Crystal & System & Method & Remark & C_Q (e²qQ/h) of ¹⁷O [MHz] & EFG asymmetry parameter η \\
\hline
amorphous InGaZnO4 & O atom (bonded to 1 In and 2 Ga; to 1 In, 2 Ga and 1 Zn without the defect; 2.83 Å from the defect) at an O vacancy (charge +2; the missing O was bonded to 1 In, 1 Ga and 2 Zn; nearest metals Zn at 2.2 Å, Zn at 2.4 Å, In at 2.4 Å, Ga at 3.0 Å and In at 3.6 Å) & r2SCAN & such values missed their lab check; a learned potential made the glass; includes a lasting rearrangement of the glass & 5.11 & 0.83 \\